DFT results

UHf2N4 (Cmcm) by r2SCAN meta-GGA → E<sub>form</sub> -1.85 eV atom⁻¹
monoclinic (N<sub>2</sub>S<sub>3</sub>)(AsF<sub>6</sub>)<sub>2</sub> (C2) by r²SCAN+D4 → E<sub>form</sub> -1.59 eV atom⁻¹
monoclinic lutetium hydroxide (Lu(OH)<sub>3</sub>) (Cc) by r²SCAN+D4 → E<sub>form</sub> -2.09 eV atom⁻¹
orthorhombic Ni<sub>2</sub>BeB<sub>2</sub> (Cmmm) by DFT (PBE) → E<sub>form</sub> -0.21 eV atom⁻¹
tetragonal YCoPH (P4/nmm) by r2SCAN meta-GGA → E<sub>form</sub> -1.02 eV atom⁻¹
tetragonal MnGe<sub>2</sub> (I4/mcm) by DFT (PBE) → E<sub>form</sub> -0.03 eV atom⁻¹
rhombohedral CaY<sub>3</sub>H<sub>6</sub> (R-3m) by DFT (PBE) → E<sub>form</sub> -0.59 eV atom⁻¹
hexagonal holmium digallide (HoGa<sub>2</sub>) (P6/mmm) by r2SCAN meta-GGA → E<sub>form</sub> -0.75 eV atom⁻¹
tetragonal KCu<sub>3</sub>Cl<sub>4</sub> (I-42m) by r²SCAN+rVV10 → E<sub>form</sub> -0.96 eV atom⁻¹
rhombohedral LaAu<sub>4</sub>Sb<sub>2</sub> (R-3m) by r2SCAN meta-GGA → E<sub>form</sub> -0.43 eV atom⁻¹
NaV2O2F5 (I4/mmm) by r²SCAN+rVV10 → E<sub>form</sub> -2.99 eV atom⁻¹
tetragonal Sc<sub>2</sub>O<sub>2</sub>(SO<sub>4</sub>) (P-4) by r2SCAN meta-GGA → E<sub>form</sub> -2.78 eV atom⁻¹
BiGa(BO3)2 (R-3) by r2SCAN meta-GGA → E<sub>form</sub> -2.16 eV atom⁻¹
hexagonal TaCr<sub>2</sub> (P6<sub>3</sub>/mmc) by r2SCAN meta-GGA → E<sub>form</sub> 0.07 eV atom⁻¹ [observed: TaCr2 (phase not stated): formation enthalpy = -27 kJ/mol]
orthorhombic Ba<sub>2</sub>CdS<sub>3</sub> (Pnma) by r²SCANh → E<sub>form</sub> -1.95 eV atom⁻¹
tetragonal KFe<sub>2</sub>P<sub>2</sub> (I4/mmm), no spin by r2SCAN meta-GGA → E<sub>form</sub> -0.40 eV atom⁻¹
orthorhombic EuWC<sub>2</sub> (Pnma) by r2SCAN meta-GGA → E<sub>form</sub> -0.10 eV atom⁻¹
trigonal NaSrLuCl<sub>6</sub> (P-31c) by DFT (PBE) → E<sub>form</sub> -2.27 eV atom⁻¹
cubic HfRh<sub>2</sub>Be (Fm-3m) by r2SCAN meta-GGA → E<sub>form</sub> -0.81 eV atom⁻¹
Mg2Zr5O12 (P1), no spin by DFT (PBE) → E<sub>form</sub> -3.23 eV atom⁻¹
triclinic NaAgPb<sub>2</sub>F<sub>11</sub> (P-1) by r2SCAN meta-GGA → E<sub>form</sub> -2.08 eV atom⁻¹
rhombohedral AgBS<sub>2</sub> (R3) by HSEsol → E<sub>form</sub> -0.32 eV atom⁻¹
GdLuAl2 (P4/mmm) by r2SCAN meta-GGA → E<sub>form</sub> -0.41 eV atom⁻¹
Na4TeO5 (I4) by r²SCAN+rVV10 → E<sub>form</sub> -1.70 eV atom⁻¹
CaPdAl2 (Cmcm) by r2SCAN meta-GGA → E<sub>form</sub> -0.70 eV atom⁻¹
trigonal Mg<sub>2</sub>MnNCl<sub>3</sub> (P3m1) by r2SCAN meta-GGA → E<sub>form</sub> -1.54 eV atom⁻¹
orthorhombic La<sub>2</sub>MnSi<sub>2</sub>H<sub>2</sub> (Cmcm) by r2SCAN meta-GGA → E<sub>form</sub> -0.75 eV atom⁻¹
monoclinic MoNi (P2<sub>1</sub>/m) by r2SCAN meta-GGA → E<sub>form</sub> 0.01 eV atom⁻¹
cubic CuFe<sub>5</sub>O<sub>8</sub> (F-43m) by r²SCAN+U → E<sub>form</sub> -1.52 eV atom⁻¹
monoclinic Cu<sub>4</sub>NbS<sub>4</sub>Cl (C2) by r²SCAN+rVV10 → E<sub>form</sub> -0.68 eV atom⁻¹
ThCr2Si2-type SrCo<sub>2</sub>P<sub>2</sub> (I4/mmm) by r2SCAN meta-GGA → E<sub>form</sub> -0.85 eV atom⁻¹
tetragonal HfGeS (P4/nmm) by r2SCAN meta-GGA → E<sub>form</sub> -1.18 eV atom⁻¹